Task: estimate the r2SCAN+D3(BJ) result for Nb2PdSe6 (space group C2/m, monoclinic) (biaxially strained by -1.5% in the (100) plane).
Answer: first-shell Nb bond distance (max.) 2.640 angstrom and strain along the (100) plane normal 1.427 %

Q: What does r2SCAN give for Nb3O10V (space group P1, triclinic) (biaxially strained by -0.8% in the (001) plane)?
A: The first-shell Nb bond distance (max.) is 2.276 angstrom and the strain along the (001) plane normal is 0.481 %.

Task: estimate the r2SCAN result for wolframite-type FeNbO4 (biaxially strained by -1% in the (001) plane).
Answer: first-shell Nb bond distance (max.) 2.149 angstrom and strain along the (001) plane normal 0.881 %

Task: estimate the r2SCAN result for Ge2NbSi2W (space group C2/m, monoclinic) (at a pressure of 5 GPa).
Answer: first-shell Nb bond distance (max.) 2.706 angstrom and change in cell volume -2.496 %